* tetragonal WAl [P4/nmm], keeping the WSi lattice: DFT (r2SCAN) average nearest-neighbor distance 2.614 Å, average distance from the Al site to its 14 nearest neighbors 2.812 Å
* tetragonal LaIr₅Al₂ [I4/mmm], keeping the LaPt₅Al₂ lattice: DFT (r2SCAN) average nearest-neighbor distance 2.683 Å, mean first-shell distance ⟨R⟩ for the Ir site 2.923 Å
* rhombohedral SrTaN₂ [R3̄m], keeping the CaTaN₂ lattice: DFT (PBEsol) average nearest-neighbor distance 2.207 Å, average distance from the Sr site to its 6 nearest neighbors 2.454 Å
* monoclinic SrPb₂SnTe₄ [P2/m], keeping the CaPb₂SnTe₄ lattice: DFT (r2SCAN) average nearest-neighbor distance 3.215 Å, average distance from the Sr site to its 6 nearest neighbors 3.255 Å
* rhombohedral MgGa₂HfO₆ [R3], +2.4% [112̄0] uniaxial strain, lateral dimensions fixed: DFT (r2SCAN) average nearest-neighbor distance 1.958 Å, distance from hafnium to the closest atom in its first coordination shell 2.035 Å, longest Hf bond length in the first coordination shell 2.165 Å
* EuPdGe3 [I4mm], on the lattice of EuNiGe3: DFT (PBEsol) average nearest-neighbor distance 2.537 Å, average distance from the Pd site to its 5 nearest neighbors 2.398 Å
* rhombohedral SrPt₄O₈ [R3̄m], keeping the SrNi₄O₈ lattice: DFT (r2SCAN) average nearest-neighbor distance 2.029 Å, average distance from the Pt site to its 6 nearest neighbors 2.046 Å
* tetragonal lithium thiogallate (LiGaS₂) [P4̄m2], keeping the LiInS₂ lattice: DFT (r2SCAN) average nearest-neighbor distance 2.412 Å, average distance from the Ga site to its 4 nearest neighbors 2.373 Å
* monoclinic CdHg₃O₄ [Pm], +2% biaxial strain in (010), no Poisson relaxation: r2SCAN+D3(BJ) average nearest-neighbor distance 2.056 Å, distance from oxygen to the closest atom in its first coordination shell 2.022 Å, longest O bond length in the first coordination shell 2.146 Å
* Ga2Se2Te [R3m], on the lattice of Sb2Se2Te: r2SCAN+rVV10 average nearest-neighbor distance 2.722 Å, average distance from the Ga site to its 6 nearest neighbors 2.810 Å
* rhombohedral CaSc₂ZrO₆ [R3], +1.2% shear deformation between [112̄0] and [0001]: DFT (r2SCAN) average nearest-neighbor distance 2.081 Å, distance from oxygen to the closest atom in its first coordination shell 2.035 Å, longest O bond length in the first coordination shell 2.482 Å
* orthorhombic WAlS₄ [Cmmm], +1.8% shear deformation between [100] and [001]: DFT (PBEsol) average nearest-neighbor distance 2.338 Å, distance from sulfur to the closest atom in its first coordination shell 2.296 Å, longest S bond length in the first coordination shell 2.494 Å
* cubic MoSi [P2₁3], keeping the VSi lattice: DFT (r2SCAN) average nearest-neighbor distance 2.372 Å, average distance from the Mo site to its 13 nearest neighbors 2.696 Å
* rhombohedral Sr₂AgO₂I [R3̄m], keeping the Sr₂AgO₂Br lattice: DFT (r2SCAN) average nearest-neighbor distance 2.357 Å, average distance from the I site to its 6 nearest neighbors 3.344 Å
* monoclinic Al₃InS₆ [Cm], +3% biaxial strain in (001), no Poisson relaxation: DFT (r2SCAN) average nearest-neighbor distance 2.270 Å, distance from aluminum to the closest atom in its first coordination shell 2.209 Å, longest Al bond length in the first coordination shell 2.351 Å
* orthorhombic SnPtS₄ [Imma], keeping the SnPtSe₄ lattice: DFT (r2SCAN) average nearest-neighbor distance 2.468 Å, average distance from the S site to its 3 nearest neighbors 2.541 Å
* tetragonal CaMgAu₂ [P4/mmm], +2.4% shear deformation between [100] and [001]: DFT (r2SCAN) average nearest-neighbor distance 2.906 Å, distance from gold to the closest atom in its first coordination shell 2.840 Å, longest Au bond length in the first coordination shell 3.470 Å
* tetragonal zinc tin antimonide (ZnSnSb₂) [I4̄2d], -3% [110] uniaxial strain, lateral dimensions fixed: DFT (r2SCAN) average nearest-neighbor distance 2.656 Å, distance from antimony to the closest atom in its first coordination shell 2.607 Å, longest Sb bond length in the first coordination shell 2.820 Å
* cubic NaMgLaAg [F4̄3m], keeping the CaMgLaAg lattice: DFT (r2SCAN) average nearest-neighbor distance 3.335 Å, average distance from the Na site to its 8 nearest neighbors 3.335 Å
* SbP3 [R32], on the lattice of AsP3: DFT (r2SCAN) average nearest-neighbor distance 2.367 Å, average distance from the Sb site to its 3 nearest neighbors 2.768 Å
* hexagonal nickel nitride (Ni₃N) [P6₃22], +2.4% biaxial strain in (101̄0), no Poisson relaxation: DFT (r2SCAN) average nearest-neighbor distance 1.881 Å, distance from nickel to the closest atom in its first coordination shell 1.881 Å, longest Ni bond length in the first coordination shell 1.893 Å
* tetragonal LaTi₂Ni [P4/mmm], keeping the LaSc₂Ni lattice: DFT (r2SCAN) average nearest-neighbor distance 2.819 Å, average distance from the Ti site to its 5 nearest neighbors 2.681 Å
* tetragonal Cs₂Li₄Br₅Cl [I4̄2m], +1.2% shear deformation between [100] and [001]: DFT (r2SCAN) average nearest-neighbor distance 2.675 Å, distance from chlorine to the closest atom in its first coordination shell 2.393 Å, longest Cl bond length in the first coordination shell 2.398 Å
* monoclinic Mg₂CdZnSe₄ [Cm], +1.6% biaxial strain in (001), no Poisson relaxation: DFT (r2SCAN) average nearest-neighbor distance 2.551 Å, distance from zinc to the closest atom in its first coordination shell 2.496 Å, longest Zn bond length in the first coordination shell 2.548 Å